First-principles data

| crystal | symmetry | system | theory | calculated electronic band gap [eV] |
|---|---|---|---|---|
| Ca2AlF8 | - | (100) slab, ~13 Å thick, indexed on the ordered crystal's axes, outermost Ca replaced by Ba | optB88-vdW | 0.00 |
| TiAgIn | - | (11-20) slab, approximately 9 Å thick, with Au on the outermost Ag sites | HSE12s | 0.00 |
| rhombohedral Fe3Ga2 | #166 | - | GGA-PBEsol | 0.00 |
| orthorhombic lutetium scandate | #62 | (100)-oriented surface, 5.6 Å thick layer | r²SCAN | 3.34 |